First-principles data

According to r²SCAN+rVV10, amorphous Zn52Ga32Sn16 oxide (remark: a learned potential made the glass) has a density of 5.730 g/cm³, a Young's modulus of 102 GPa, a mean coordination of the cations of 4.63, a mean bond length of 1.976 Å and a formation energy of -1.76 eV/atom. At the r²SCAN with HSE06's shift level, amorphous Ge34Se43Te23 (remark: a learned potential made the glass) shows a refractive index at 1550 nm of 2.994. According to DFT (r2SCAN), Ta2O5–La2O3 glass (69 mol% Ta2O5, 31 mol% La2O3) (remark: a learned potential made the glass) has a static dielectric constant of 18.9. According to DFT (r2SCAN), ZrO2–HfO2–Y2O3 glass (67.4 mol% ZrO2, 22.1 mol% HfO2, 10.5 mol% Y2O3) (remark: a learned potential made the glass) has a static dielectric constant of 23.5. At the DFT (r2SCAN) level, Al2O3–SiO2 glass (58.7 mol% Al2O3, 41.3 mol% SiO2) (remark: a learned potential made the glass) shows a formation energy of -3.051 eV/atom. According to r²SCAN with HSE06's shift, Ge43As20Te19Se18 glass (at.%) (remark: a learned potential made the glass; this method failed a lab check: Tauc gap, between like materials) has a theoretical Tauc gap of 0.563 eV. At the DFT (r2SCAN) level, SnO2-ZnO glass (molar ratio 69:31) (remark: a learned potential made the glass) shows a static dielectric constant of 14.4. According to r²SCAN with HSE06's shift, La2O3–TiO2–HfO2–SiO2 glass (23.5 mol% La2O3, 38.3 mol% TiO2, 21 mol% HfO2, 17.3 mol% SiO2) (remark: a learned potential made the glass) has a theoretical Tauc gap of 4.54 eV and a refractive index at 633 nm of 2.058. According to DFT (r2SCAN), HfO2-TiO2 glass (molar ratio 79:21) (remark: a learned potential made the glass) has a static dielectric constant of 20.4. At the r²SCAN with HSE06's shift level, SnO2–ZnO–WO3 glass (47 mol% SnO2, 33 mol% ZnO, 20 mol% WO3) (remark: a learned potential made the glass) shows a theoretical Tauc gap of 3.28 eV and a refractive index at 633 nm of 2.028. At the r²SCAN with HSE06's shift level, amorphous Sb14Ge11Te50S25 (remark: a learned potential made the glass; this method failed a lab check: Tauc gap, between like materials) shows a theoretical Tauc gap of 0.814 eV. At the r²SCAN+rVV10 level, SnO2–ZnO–Al2O3–Ga2O3 glass (43.2 mol% SnO2, 33.3 mol% ZnO, 12.3 mol% Al2O3, 11.1 mol% Ga2O3) (remark: a learned potential made the glass) shows a density of 5.535 g/cm³, a Young's modulus of 125 GPa, a mean coordination of the cations of 4.99, a mean bond length of 1.973 Å and a formation energy of -2.04 eV/atom. At the DFT (r2SCAN) level, Ga2O3–SnO2–In2O3–WO3 glass (69.6 mol% Ga2O3, 17.4 mol% SnO2, 4.3 mol% In2O3, 8.7 mol% WO3) (remark: a learned potential made the glass) shows a static dielectric constant of 11.9. At the r²SCAN+rVV10 level, Bi2O3–Ga2O3–Al2O3–TiO2 glass (55.2 mol% Bi2O3, 18.1 mol% Ga2O3, 17.1 mol% Al2O3, 9.5 mol% TiO2) (remark: a learned potential made the glass) shows a density of 6.941 g/cm³, a Young's modulus of 54.6 GPa, a mean coordination of the cations of 4.75, a mean bond length of 2.108 Å and a formation energy of -1.88 eV/atom. According to DFT (r2SCAN), Al0.33Si0.24Zr0.22B0.21O0.78N0.64 glass (remark: a learned potential made the glass) has a static dielectric constant of 11.6. At the r²SCAN+rVV10 level, TiO2–Nb2O5–SiO2 glass (60.7 mol% TiO2, 19 mol% Nb2O5, 20.2 mol% SiO2) (remark: a learned potential made the glass) shows a density of 3.824 g/cm³, a Young's modulus of 90.8 GPa, a mean coordination of the cations of 5.23, a mean bond length of 1.891 Å and a formation energy of -3.06 eV/atom. According to r²SCAN with HSE06's shift, Te50Ge25Si25 glass (remark: a learned potential made the glass; this method failed a lab check: Tauc gap, between like materials) has a theoretical Tauc gap of 0.762 eV. According to r²SCAN+rVV10, Ge32Sb33Te35 glass (at.%) (remark: a learned potential made the glass) has a density of 5.732 g/cm³, a Young's modulus of 30.9 GPa, a mean coordination of 3.07, a mean bond length of 2.740 Å and a formation energy of 0.0886 eV/atom. According to hybrid DFT (HSE06), Ge27Si20Te53 glass (at.%) (remark: a learned potential made the glass) has a theoretical gap without tail states of 1.44 eV. At the DFT (r2SCAN) level, amorphous Hf68Al17Si8Y7 oxide (remark: a learned potential made the glass) shows a static dielectric constant of 15.1. At the r²SCAN with HSE06's shift level, Ge23As15Te62 glass (at.%) (remark: a learned potential made the glass; this method failed a lab check: Tauc gap, between like materials) shows a theoretical Tauc gap of 0.646 eV. At the r²SCAN with HSE06's shift level, Si0.93Mg0.07O0.96N0.64 glass (remark: a learned potential made the glass) shows a theoretical Tauc gap of 5.12 eV and a refractive index at 633 nm of 1.702. According to DFT (r2SCAN), SiO2–MgO glass (78 mol% SiO2, 22 mol% MgO) (remark: a learned potential made the glass) has a formation energy of -2.897 eV/atom. According to r²SCAN+rVV10, amorphous As41Ge18Te41 (remark: a learned potential made the glass) has a density of 5.196 g/cm³, a Young's modulus of 23.9 GPa, a mean coordination of 2.79, a mean bond length of 2.584 Å and a formation energy of 0.0880 eV/atom. At the r²SCAN+rVV10 level, Ge30Sb16Se54 glass (at.%) (remark: a learned potential made the glass) shows a density of 4.893 g/cm³, a Young's modulus of 24.5 GPa, a mean coordination of 2.79, a mean bond length of 2.522 Å and a formation energy of -0.143 eV/atom. At the DFT (r2SCAN) level, amorphous Mo60Si40 (remark: a learned potential made the glass) shows a density of 7.778 g/cm³, a mean coordination of 12.2, a mean bond length of 2.767 Å and a formation energy of -0.114 eV/atom. At the DFT (r2SCAN) level, SiO2–Al2O3–MgO glass (72.1 mol% SiO2, 16.3 mol% Al2O3, 11.6 mol% MgO) (remark: a learned potential made the glass) shows a static dielectric constant of 5.71. At the DFT (r2SCAN) level, HfO2–Al2O3 glass (78 mol% HfO2, 22 mol% Al2O3) (remark: a learned potential made the glass) shows a static dielectric constant of 16.4. According to DFT (r2SCAN), Si33Te6Se61 glass (at.%) (remark: a learned potential made the glass) has a static dielectric constant of 6.13. According to a learned potential, SiO2–MgO glass (67 mol% SiO2, 33 mol% MgO) has a density of 2.438 g/cm³, a number density of 73.20 atoms/nm³ and a mean coordination of the cations of 4.214. According to DFT (r2SCAN), ZrO2–La2O3–BaO–GeO2 glass (49.4 mol% ZrO2, 23.5 mol% La2O3, 18.5 mol% BaO, 8.6 mol% GeO2) (remark: a learned potential made the glass) has a static dielectric constant of 19.4. According to a learned potential, Ge14As27S59 glass (at.%) has a density of 2.852 g/cm³, a number density of 34.83 atoms/nm³ and a mean coordination of 2.555.